free-standing (101) slab of polar orthorhombic (Pca21) ZrO2 with 8 cation layers, polar axis c, at -3% biaxial strain, bare, faces named by its polarization as cut; r2SCAN+rVV10 (remark: not checked against measurements; the film left that phase as it relaxed, and what it became depends on the search); average bond distance in metal layer 1 counting from the positively polarised surface: 2.092 Å; average bond distance in metal layer 2 counting from the positively polarised surface: 2.111 Å; average bond distance in metal layer 3 counting from the positively polarised surface: 2.135 Å; average bond distance in metal layer 4 counting from the positively polarised surface: 2.122 Å; average bond distance in metal layer 5 counting from the positively polarised surface: 2.122 Å; average bond distance in metal layer 6 counting from the positively polarised surface: 2.135 Å
a free-standing (110) film of 8 cation layers cut from polar orthorhombic (Pca21) HfO2, polar axis c, with 3 × (O added as a peroxide) on each face per 36 Å² cell; r2SCAN+rVV10 (remark: not checked against measurements); average bond length in cation layer 1 from the surface with the higher vacuum level: 2.071 Å; average bond length in cation layer 2 from the surface with the higher vacuum level: 2.132 Å; average bond length in cation layer 3 from the surface with the higher vacuum level: 2.133 Å; average bond length in cation layer 4 from the surface with the higher vacuum level: 2.129 Å; average bond length in cation layer 5 from the surface with the higher vacuum level: 2.129 Å; average bond length in cation layer 6 from the surface with the higher vacuum level: 2.131 Å
isolated slab with 6 metal-atom layers built from bulk antipolar Pbca Hf0.5Zr0.5O2 in the (010) orientation, indexed on a 10.0 × 5.2 × 5.1 Å cell, Hf and Zr in alternate planes, bare; r2SCAN+rVV10 (remark: not checked against measurements); average bond length in cation layer 1 from the surface with the higher vacuum level: 2.050 Å; average bond length in cation layer 2 from the surface with the higher vacuum level: 2.134 Å; average bond length in cation layer 3 from the surface with the higher vacuum level: 2.140 Å; average bond length in cation layer 4 from the surface with the higher vacuum level: 2.140 Å; average bond length in cation layer 5 from the surface with the higher vacuum level: 2.132 Å; average bond length in cation layer 6 from the surface with the higher vacuum level: 2.062 Å